Simulation summary

Q: What does r2SCAN meta-GGA give for an O atom (bonded to 2 In and 1 Ga; 3.74 Å from the defect) at an O vacancy holding one H (charge +1; as H on metal; the missing O was bonded to 1 In and 3 Zn; nearest metals Zn at 1.9 Å, Zn at 2.3 Å, In at 2.6 Å, Zn at 2.9 Å and Ga at 3.2 Å) in amorphous InGaZnO4 generated with a cooling rate of 270 K/ps (remark: such values missed their lab check; a learned potential made the glass; includes a lasting rearrangement of the glass)?
A: The C_Q(¹⁷O) is 4.31 MHz and the electric field gradient asymmetry parameter is 0.57.

Task: estimate the LAK on r²SCAN geometries result for an O atom (bonded to 2 In and 2 Zn; 3.15 Å from the defect) at interstitial H (charge -1; as H on metal; nearest metals Zn at 1.6 Å, Zn at 1.9 Å, Zn at 2.6 Å, Ga at 2.8 Å and Zn at 3.2 Å) in amorphous mixed oxide of indium, gallium and zinc in the atomic proportions 1:1:2 (remark: such values missed their lab check; a learned potential made the glass; usually not the lowest form at this charge).
Answer: C_Q(¹⁷O) -1.62 MHz